First-principles data

Formula & Space group & Case & Functional & Calculated band gap [eV] \\
\hline
IrPtCo₆Si₄ & No. 6 & under biaxial strain of +1% in the (001) plane & r²SCAN & 0.0 \\
Y3BiO7 & Cmcm & - & HSE06 & 2.8 \\